DFT results

r2SCAN meta-GGA predicts that substitutional tin on the antimony site in Ba3MnO9Sb2 (space group P-3m1, no. 164) (1 of 4 replaced) has an a of 5.789 Å, a unit cell dimension c of 7.112 Å, an average bond length at the dopant site (6 nearest neighbors) of 2.080 Å and a relative variation of the volume per atom of -1.220 %.